Calculated properties

PBEsol ΔSCF on r²SCAN+rVV10 geometries predicts that an O atom (bonded to H and C, and to Ga of the surface) of intact adsorbed iPrOH on clean (110)-oriented GaAs surface (areal coverage of 0.74 per square nanometer) (remark: its lab check passed, but had no case like this) has an O 1s core ionization energy (relative to the vacuum level of the surface with no adsorbate, calibrated using one experimental peak) of 538.19 eV. HSE06+D3(BJ) predicts that interstitial oxygen near the interface between amorphous HfO2 and monolayer WS2 (0.1 Å into the monolayer WS2 from interface 1, bonded to 1 S at charge 0, bonded to 1 H + 1 Hf at charge -2, Fermi level at the VBM of monolayer WS2, against O2 molecules) (remark: one site in one model; the defect moves or rebonds away from this site; not checked against measurements) has a ΔH_f (q = -2) of 1.54 eV. one-shot HSE06 on r²SCAN+rVV10 orbitals and geometries predicts that a free-standing Hf0.5Zr0.5O2 slab (parent phase: monoclinic P21/c, orientation: (001), cation layers: 6) (Hf/Zr alternating plane by plane, after adsorption of 4 H2O per side per 27 Å² cell) (remark: not checked against measurements) has a formation energy relative to monoclinic P21/c bulk and gas-phase H2O at 0 K of -184.7 meV per cation. DFT-r2SCAN predicts that an O atom (bonded to 2 In and 1 Ga; 3.49 Å from the defect) at an O vacancy (charge +2; the missing O was bonded to 1 In and 2 Ga; nearest metals In at 1.8 Å, Ga at 2.2 Å, Ga at 2.5 Å, In at 3.2 Å and Ga at 3.5 Å) in amorphous In-Ga-Zn oxide (In:Ga:Zn = 1:4:1) (remark: such values missed their lab check; a learned potential made the glass; includes a lasting rearrangement of the glass) has a ¹⁷O quadrupole coupling constant (C_Q) of 5.28 MHz and an EFG asymmetry parameter η of 0.34. DFT-HSE06 predicts that F interstitial near the amorphous HfO2/amorphous InGaZn4O7 interface (1.9 Å inside a-HfO2 from interface 1, Hf coordination number 3 (q = +1) and 4 (q = -1)) (remark: one site in one model; includes a wider rearrangement of the stack; involves a charge at which the stack's own anions bond to each other; the defect moves or rebonds away from this site; this method missed its lab check) has a +1/-1 CTL referenced to the VBM of amorphous InGaZn4O7 of 1.31 eV, a conduction band minimum of amorphous InGaZn4O7 minus the (+1/-1) charge transition level of 1.16 eV, a +1/-1 CTL referenced to the VBM of amorphous HfO2 of 1.07 eV and a conduction band minimum of amorphous HfO2 minus the (+1/-1) charge transition level of 4.48 eV. RPBE//rev-vdW-DF2 predicts that the reaction HCOOH* → HCO* + OH* on Ru(0001) precovered with 5.9 CO per nm² (1.02 nm² cell) (remark: any barrier to entering the layer is left out) has a transition-state energy relative to the gas-phase reactant of 0.85 eV. PBE0-D3(BJ)//ωB97X-D3(BJ) predicts that the gas-phase ligand exchange Ni(CH2CHCH2)Cp + Al(C2H5)3 → Ni(C2H5)Cp + Al(CH2CHCH2)(C2H5)2 (remark: not checked against measurements; spin-contaminated) has a ΔH_TS (298 K, singlet, step 2 of 2, vs. separated reactants) of 73.8 kJ mol⁻¹. DFT-PBEsol gives the band of the Ge-O stretch of OH bonded to Ge (2 modes per cell) at the reacting site after the step O-H* + Hf(NEtMe)4 → O-Hf(NEtMe)3* + HNEtMe on Ge(100)-(2×1), with one OH and one H on each dimer, and every OH on the same side of the row (1.3 nm² cell) (remark: not checked against measurements; the product may have lower forms; rough, from few k-points) an IR band intensity per simulation cell (sum over both field directions parallel to the surface) of 52 km/mol.